Calculated properties

Al0.75Sc0.25N (wurtzite), Zr content 6.25% of cation sites, compensating cation vacancies 2.08% of cation sites, (0001) film at -2% biaxial strain, one quasi-random Al32Sc12Zr3N48 cell, single domain by DFT-PBEsol (remark: not checked against measurements) => piezoelectric coefficient e33 2.40 C/m², piezoelectric coefficient e31 -0.75 C/m², piezoelectric coefficient e15 -0.37 C/m², e31,f piezoelectric coefficient of a substrate-clamped film -2.15 C/m²